According to DFT-r2SCAN, NiAs-type vanadium monotelluride (P63/mmc, #194) has a net magnetization of 0.00 μB/atom.
At the r2SCAN+rVV10 level, RbTlTe (Pnma) shows a calculated band-gap energy of 1.40 eV.
At the DFT-r2SCAN level, LiTl2VO4 (I-4) shows a ΔEf of -1.92 eV/atom.
At the DFT-HSE06 level, rock-salt AgCl (Fm-3m) shows a calculated minimum direct band gap of 4.53 eV. Measurements on AgCl (Fm-3m) find a smallest direct gap of 5.15 eV.
According to r2SCAN+U, Cs2NaCeF6 (P-3m1, #164) has a ΔEf of -3.54 eV/atom.
According to DFT-r2SCAN, RbTi3PbBi4 (P6/mmm, #191) (without spin polarization) has a calculated band-gap energy of 0.00 eV.
According to r2SCAN+rVV10, CaBe2Se3 (Cmc21, #36) has a net magnetization of 0.00 μB/atom.
At the DFT-r2SCAN level, Sr2NiH2O2 (I4/mmm, #139) shows a net magnetization of 0.00 μB/atom.
At the DFT-PBE level, KCuCoS2 (Cccm) shows a calculated band-gap energy of 0.00 eV.
At the DFT-r2SCAN level, SrCaRe2O6 (P21/m) shows a D_calc of 8.16 g/cc and a cohesive energy (E_coh) of 5.90 eV/atom.
According to r2SCAN+U, KTi2F6 (P4/nmm, #129) has a net magnetization of 0.33 μB/atom.
At the PBEsol+DMFT at 600 K with U = 10 eV level, orthorhombic lanthanum manganite (u: 10.0, double counting: following, kelvin: 600) shows a minimum of the magnetic-ion character at the VBM and at the CBM (DMFT, 0 if gapless or if the gap is set by a wide band) of 0.0 %.
According to DFT-r2SCAN, Ag2CdO4 (I41/a, #88) has a ΔEf of -0.47 eV/atom.
At the DFT-r2SCAN level, GdFe4Si4 (P4/nmm, #129) shows a D_calc of 7.00 g/cc, a formation energy with respect to competing phases of 20 meV atom⁻¹, a cohesive energy (E_coh) of 5.00 eV/atom and a Fermi-level density of states of 0.51 per eV per atom.
According to r2SCAN+U, Cr3O4(OH)2 (C2/m, #12) has a net magnetization of 0.73 μB/atom.
According to DFT-r2SCAN, Na2BeGeO4 (Pc, #7) has a V/N of 11.3 Å³/atom.
At the DFT-r2SCAN level, Ti4TaN5 (P-6m2, #187) shows a calculated band-gap energy of 0.00 eV.
According to DFT-r2SCAN, LiLaO2 (P21/c, #14) has a D_calc of 5.64 g/cc, a formation energy with respect to competing phases of 10 meV atom⁻¹ and a cohesive energy (E_coh) of 5.83 eV/atom.
At the DFT-r2SCAN level, Na2CaCuF7 (Cmmm, #65) shows a D_calc of 3.34 g/cc and a cohesive energy (E_coh) of 4.19 eV/atom.
At the DFT-r2SCAN level, Sr2AgSi2O7 (P-421m, #113) shows a maximum atomic magnetic moment μ_max of 0.40 μ_B, a μ0M of 0.00 T and an E(lowest non-FM order) − E(FM) of -10.7 meV per magnetic atom.
At the r2SCAN+U level, BeVF4 (Cmcm, #63) shows a D_calc of 3.29 g/cc and a formation energy with respect to competing phases of 33 meV atom⁻¹.
According to r2SCAN+rVV10, SnSi3S8 (P-4, #81) has a D_calc of 2.75 g/cc, a formation energy with respect to competing phases of 31 meV atom⁻¹ and a cohesive energy (E_coh) of 4.21 eV/atom.
According to DFT-r2SCAN, potassium hexafluoroarsenate (KAsF6) (R-3, #148) has a shear modulus G of 11 GPa and a Young's modulus E of 28 GPa.
At the r2SCAN+rVV10 level, Pd3BrCl5 (Cm, #8) shows a V/N of 23.6 Å³/atom.